Calculated properties

Formula & Space group & Case & Theory & Result & experiment \\
\hline
Os3GdB2 & P6/mmm, no. 191 & - & r2SCAN & magnetization M 1.12 Bohr magnetons per atom & - \\
Mn3RhAl4 & P4/mmm & - & r2SCAN & heat of formation -0.48 eV per atom & - \\
rhombohedral TiBaO3 & - & - & r2SCAN & calculated density 5.94 g cm⁻³; energy relative to competing phases -41 meV atom⁻¹; crystal binding energy relative to isolated atoms 6.46 eV per atom & TiBaO3 (tetragonal, P4mm): density 6.06 g/cm³ (single crystal, 299 K) \\
MnCuO4 & Cmcm, no. 63 & - & r2SCAN & heat of formation -1.16 eV per atom & - \\
Al2EuH8 & P-1, no. 2 & - & r2SCAN & atomic volume 9.6 Å^3/atom & - \\
Pt2IrCr & P4/mmm, no. 123 & - & r2SCAN & heat of formation -0.24 eV per atom & - \\
GdYAu & Pnma & - & r2SCAN & magnetization M 0.00 Bohr magnetons per atom & - \\
RhSbO4 & Cmmm & no spin & r2SCAN & atomic volume 11.1 Å^3/atom & - \\
CuNdSi & P63/mmc, no. 194 & - & r2SCAN & calculated density 6.43 g cm⁻³; energy relative to competing phases -43 meV atom⁻¹; total DOS at the Fermi energy 0.42 per eV per atom & - \\
Co4K6O11 & C2/m, no. 12 & - & r2SCAN+U & bulk elastic modulus 39 GPa & - \\
LiBi2SbO6 & C2/c & - & HSE06 & computed E_gap 4.43 eV & - \\
Ba2LuBiO6 & Fm-3m & - & r2SCAN & heat of formation -2.67 eV per atom & - \\